Simulation summary

Task: estimate the PBEsol result for rhombohedral Ga3Al2As3Sb2 in No. 160.
Answer: formation energy from the elements -0.22 eV atom⁻¹

Task: estimate the LDA result for orthorhombic Rh2CoNiTi2Al2 in No. 65 (remark: doubtful: it includes the strain energy of another functional's geometry).
Answer: formation energy from the elements -0.75 eV atom⁻¹

Task: estimate the rSCAN result for tetragonal ordered PtSi0.25Ge0.75 in No. 107 (remark: doubtful: it includes the strain energy of another functional's geometry).
Answer: formation energy from the elements -0.41 eV atom⁻¹

Task: estimate the PBE result for monoclinic RuNiGe2 (ruthenium nickel germanide) in No. 4.
Answer: formation energy from the elements -0.27 eV atom⁻¹

Q: What does PBE give for rhombohedral CuGaTe2 (copper gallium telluride) in No. 166?
A: The formation energy from the elements is -0.11 eV atom⁻¹.
In the lab, CuGaTe2 (I-42d) shows a formation enthalpy of -168.2 kJ/mol.

Q: What does PBE give for PtNiGe in I-4m2?
A: The formation energy from the elements is -0.29 eV atom⁻¹.

Task: estimate the PBE+D3 result for Al4P3As in R3m (remark: doubtful: it includes the strain energy of another functional's geometry).
Answer: formation energy from the elements -0.62 eV atom⁻¹

Q: What does LDA give for orthorhombic ZrMo2N3 (zirconium molybdenum nitride) in No. 36 (remark: doubtful: it includes the strain energy of another functional's geometry)?
A: The formation energy from the elements is -1.16 eV atom⁻¹.

Q: What does PET-OMat-S (machine-learned potential) give for CrSiTe3 in R-3 (remark: doubtful: it includes the strain energy of another functional's geometry)?
A: The formation energy from the elements is -0.18 eV atom⁻¹.

Task: estimate the BLYP+D3 result for rhombohedral Zn2PBr in No. 160.
Answer: formation energy from the elements -0.53 eV atom⁻¹

Task: estimate the PBE+D3(BJ) result for a sheet of monoclinic Hf2ZrS3Se3 in No. 8 (1 monolayer).
Answer: formation energy from the elements -1.41 eV atom⁻¹

Task: estimate the SevenNet-l3i5 (machine-learned potential) result for a sheet of CdI2-type TiTe2 (1 monolayer) (remark: doubtful: it includes the strain energy of another functional's geometry).
Answer: formation energy from the elements -0.71 eV atom⁻¹